DFT results

At the r2SCAN level, Pd3Se2 (palladium selenide) (space group R32) (at a pressure of 10 GPa) shows a change in cell volume of -7.864 %.
At the PET-OMat-S (machine-learned potential) level, TaNiAl2 (space group P4/mmm) shows a Voigt–Reuss–Hill shear modulus of 81.06 GPa, an aggregate Young's modulus Y (VRH) of 208.0 GPa, an elastic stiffness c11 of 268.8 GPa, an elastic stiffness c12 of 82.50 GPa, an elastic stiffness c13 of 133.1 GPa and an elastic stiffness c33 of 202.9 GPa.
At the PBEsol level, Cd3PbSe2Te2 (space group Amm2) shows a v_t (polycrystal) of 1.432 km s⁻¹ and a Debye temperature from elastic wave velocities of 151.7 K.
According to SevenNet-0 (machine-learned potential), ordered Sc0.5In0.5N (space group P4/nmm) ((001) in-plane biaxial strain of +0.75%) has a strain energy of 1.193 meV/atom and a direction-averaged in-plane stress σ_ip (positive for tension) of 2.056 GPa.
At the LDA level, NbCoCu4 intermetallic (space group F-43m) shows a V/N of 11.8 Å³/atom.
According to revM06, ordered In0.25Ga0.5Al0.25P (space group P-4m2) (+1% biaxial strain parallel to (001), zero out-of-plane strain) has a computed smallest valence-to-conduction band gap at the same k-point of 3.398 eV.
At the HSE06 level, HgSc4As4Se (space group R3m) (+1.5% uniaxial strain along [11-20]) shows a computed smallest valence-to-conduction band gap at the same k-point of 2.161 eV, a strain energy of 0.545 meV/atom and a longitudinal stress in uniaxial tension (+) or compression (−) of 0.398 GPa.
According to PBEsol, Pt3Si2 (platinum silicide) (space group R-3m) has an elastic stiffness c33 of 289.6 GPa, an elastic stiffness c44 of 32.76 GPa, a Poisson's ratio (Hill) of 0.406, a polycrystalline longitudinal sound velocity of 4.290 km s⁻¹, a v_t (polycrystal) of 1.710 km s⁻¹ and a Debye temperature from elastic wave velocities of 228.7 K.
According to r2SCAN, Fe6ZnGe (iron zinc germanide) (space group P4/mmm) ((001) in-plane biaxial strain of -0.8%) has a softest optical mode frequency at q = 0 (negative if unstable) of 151.6 cm^-1.
According to HISS, CrIn4 intermetallic (space group Im-3m) has a computed band-gap energy of 0.00 eV.
Measurements on TiS (P63/mmc) find a = 3.3, c = 6.44 Å (NiAs type, low-temperature form) and a density of 4.46 g/cm³ (hexagonal, theoretical density). According to r2SCAN, NiAs-type titanium(II) sulfide has a cell length a of 3.268 Å, a unit cell dimension c of 6.415 Å, a volumetric mass density of 4.475 g/cm3 and an average distance from each atom to its closest neighbor of 2.476 Å.
According to r2SCAN, ordered BeHg2Te0.5Se2.5 (space group Cm) has a V/N of 25.5 Å³/atom.
At the PBEsol level, C2GaGeTa4 (space group P-6m2) shows an elastic stiffness c33 of 306.1 GPa, an elastic stiffness c44 of 172.7 GPa, a Poisson's ratio (Hill) of 0.284, a polycrystalline longitudinal sound velocity of 5.214 km s⁻¹, a v_t (polycrystal) of 2.862 km s⁻¹ and a Debye temperature from elastic wave velocities of 394.5 K.
Experimentally, unstrained GaS (P63/mmc) has a band gap of 2.53 eV. According to PBEsol+D3, β-gallium(II) sulfide (+3.38% [1-100]/[11-20] shear strain) has a computed band-gap energy of 1.21 eV.
According to TM, ZrCoNiGa intermetallic (space group Imm2) has an electronic density of states near the Fermi level (within about 0.4 eV) of 0.493 states/eV per atom, a spin polarization near E_F of -8.37 % and a maximum spin magnetic moment on a single atom of 1.252 Bohr magnetons.
At the r2SCAN level, BaScAgTe3 (barium scandium silver telluride) (space group Cmcm) shows a hole effective mass (harmonic mean over directions) of 0.310 m0 and a maximum zone-centre vibrational frequency of the computational cell of 200.8 cm^-1.